DFT results

| Compound | Case | Functional | Remark | Result |
|---|---|---|---|---|
| B$_2$H$_6$ on TiN(111) capped by 1 ML O in the N lattice sites of the next layer | coverage 1.08 per nm², intact | r²SCAN+rVV10 | an idealized termination | shortest non-bonded adsorbate H to surface Ti distance 3.34 Å; maximum change in B–H bond length upon adsorption 0.003 Å |
| (NH$_2$ + H)/AlN(10-10) at full coverage (one NH$_2$ atop each surface Al, one H atop each surface N) | band of the N-C stretch of CH3 bonded to N (the 3rd highest in wavenumber of 3 such; 2 modes per cell) at the reacting site after the step N-H* + Hf(NEtMe)4 → N-Hf(NEtMe)3* + HNEtMe, 0.9 nm² cell | GGA-PBEsol | the product may have lower forms | d$_{avg}$ of the bonds involved in the stretching mode 1.454 Å |